{"formula": "α-cristobalite SiO2(101) slab with single (Q3) silanols at a coverage of 4.9 nm⁻²", "case": "C atom (in C2H5F4W; bonded to 2 H, C and W) of the adsorbed product of the step O-WF5* + BEt3 → O-WEtF4* + BEt2F (earlier: WF6 binds at O-H and loses F as HF), coverage 0.61 × 10¹⁴ cm⁻²", "xc": "r²SCAN on r²SCAN+rVV10 geometries", "remark": "the product may have lower forms", "Bader atomic charge q(C) in the electronic ground state [e]": -0.35, "Bader charge on C in the core-hole state, including the charge of the hole [e]": -1.20, "Bader electron gain ΔN of the adsorbate in response to core ionization (overestimates the transferred charge)": 0.14}